compound	symmetry	theory	net magnetic moment [μB/atom]
ordered MgTe0.5Se0.5	I-42d	r²SCAN	0.00
V8O15	P-1	r²SCAN	0.43